a collision-limit estimate on ωB97M-V//PBE0-D3(BJ) run on gas-phase reaction Y(iPr-amd)3 → Y(iPr-amd)2 + iPr-amd, iPr-amd: N,N'-diisopropylacetamidinato (remark: not checked against measurements; the functionals disagree widely) finished: log10 k∞ (s⁻¹), upper bound, 200 °C = -35.2, log10 k∞ (s⁻¹), upper bound, 300 °C = -25.2, log10 k∞ (s⁻¹), upper bound, 400 °C = -18.2
a collision-limit estimate on ωB97M-V//PBE0-D3(BJ) run on gas-phase reaction TeMe(NHMe) → TeMe + NHMe (remark: not checked against measurements; spin-orbit coupling is treated only roughly) finished: log10 k∞ (s⁻¹), upper bound, 200 °C = -2.6, log10 k∞ (s⁻¹), upper bound, 300 °C = 1.0, log10 k∞ (s⁻¹), upper bound, 400 °C = 3.6
a collision-limit estimate on r2SCAN-D4//PBE0-D3(BJ) run on gas-phase reaction SF3 → SF2 + F (remark: not checked against measurements) finished: log10 k∞ (s⁻¹), upper bound, 200 °C = -14.6, log10 k∞ (s⁻¹), upper bound, 300 °C = -9.3, log10 k∞ (s⁻¹), upper bound, 400 °C = -5.5
a collision-limit estimate on PBE0-D3(BJ) run on gas-phase reaction Ir(MeCp)(C4H6) → Ir(C4H6) + MeCp, C4H6: butadiene (remark: not checked against measurements) finished: log10 k∞ (s⁻¹), upper bound, 200 °C = -35.6, log10 k∞ (s⁻¹), upper bound, 300 °C = -25.7, log10 k∞ (s⁻¹), upper bound, 400 °C = -18.7
a collision-limit estimate on CCSD(T)//PBE0-D3(BJ) run on the gas-phase reaction WOCl4(SMe2) → WOCl4 + Me2S (remark: not checked against measurements) finished: log10 k∞ (s⁻¹), upper bound, 200 °C = 10.1, log10 k∞ (s⁻¹), upper bound, 300 °C = 11.5, log10 k∞ (s⁻¹), upper bound, 400 °C = 12.5
a collision-limit estimate on CCSD(T)//PBE0-D3(BJ) run on gas-phase reaction Ta(O)Et3 → Ta(O)Et2 + Et (remark: not checked against measurements) finished: log10 k∞ (s⁻¹), upper bound, 200 °C = -15.0, log10 k∞ (s⁻¹), upper bound, 300 °C = -9.0, log10 k∞ (s⁻¹), upper bound, 400 °C = -4.8
a collision-limit estimate on r2SCAN-D4//PBE0-D3(BJ) run on the gas-phase reaction NiCp2 → NiCp + Cp (remark: not checked against measurements) finished: log10 k∞ (s⁻¹), upper bound, 200 °C = -20.6, log10 k∞ (s⁻¹), upper bound, 300 °C = -13.5, log10 k∞ (s⁻¹), upper bound, 400 °C = -8.5
a collision-limit estimate on r2SCAN-D4//PBE0-D3(BJ) run on the gas-phase reaction [AlMe2Cl]2 → 2 AlMe2Cl (remark: not checked against measurements) finished: log10 k∞ (s⁻¹), upper bound, 200 °C = 5.0, log10 k∞ (s⁻¹), upper bound, 300 °C = 7.4, log10 k∞ (s⁻¹), upper bound, 400 °C = 9.1
a collision-limit estimate on PBE0-D3(BJ) run on the gas-phase reaction Hf(NMe2)3(hfac) → Hf(NMe2)3 + hfac, hfac: hexafluoroacetylacetonato (remark: not checked against measurements) finished: log10 k∞ (s⁻¹), upper bound, 200 °C = -37.5, log10 k∞ (s⁻¹), upper bound, 300 °C = -27.2, log10 k∞ (s⁻¹), upper bound, 400 °C = -20.0
a collision-limit estimate on ωB97M-V//PBE0-D3(BJ) run on the gas-phase reaction AlH3 → AlH2 + H (remark: not checked against measurements) finished: log10 k∞ (s⁻¹), upper bound, 200 °C = -22.7, log10 k∞ (s⁻¹), upper bound, 300 °C = -15.8, log10 k∞ (s⁻¹), upper bound, 400 °C = -10.9
a collision-limit estimate on ωB97M-V//PBE0-D3(BJ) run on gas-phase reaction Rh(allyl)(cod) → Rh(cod) + allyl, cod: 1,5-cyclooctadiene (remark: not checked against measurements) finished: log10 k∞ (s⁻¹), upper bound, 200 °C = -14.0, log10 k∞ (s⁻¹), upper bound, 300 °C = -8.1, log10 k∞ (s⁻¹), upper bound, 400 °C = -3.9
a collision-limit estimate on PBE0-D3(BJ) run on gas-phase reaction Al(NHtBu)3 → Al(NHtBu)2 + NHtBu (remark: not checked against measurements) finished: log10 k∞ (s⁻¹), upper bound, 200 °C = -21.7, log10 k∞ (s⁻¹), upper bound, 300 °C = -14.2, log10 k∞ (s⁻¹), upper bound, 400 °C = -8.9